Calculated properties

| Crystal | System | Method | Remark | ¹⁷O quadrupolar coupling constant C_Q [MHz] |
|---|---|---|---|---|
| amorphous InGaZnO₄ (a-InGaZnO₄) | O atom (bonded to 1 In and 3 Zn; 3.37 Å from the defect) at an O vacancy (charge 0; the missing O was bonded to 1 In, 1 Ga and 2 Zn; nearest metals Ga at 1.5 Å, Zn at 1.7 Å, In at 2.3 Å, Zn at 2.6 Å and Zn at 3.3 Å) | LAK on r2SCAN geometries | such values missed their lab check; a learned potential made the glass; the sign means little, as η is near 1 | -1.68 |